Simulation summary

When Ga on the Ge site (6-fold site) in Ni<sub>3</sub>Ge<sub>2</sub> (P2/c) (sublattice concentration 1/12) is calculated with MACE-MPA-0 (machine-learned potential), the substitution energy is -0.32 eV.

When W on the Nb site (site 1 of 5) in Nb<sub>14</sub>MoRh (P4/mmm) (sublattice concentration 1/28) is calculated with r2SCAN+SOC (remark: doubtful: it includes the strain energy of another functional's geometry), the substitution energy is 0.01 eV.

We ran DFT (PBEsol) on Ga substituting for Si in CdSiP2 (I-42d) (1 in 8) and found that its substitution energy is 0.74 eV.

We ran DFT (r2SCAN) on Ta substituting for Hf (4-fold site) in Hf2Ti6C5 (Cm) (1 in 4) and found that its substitution energy is -0.02 eV.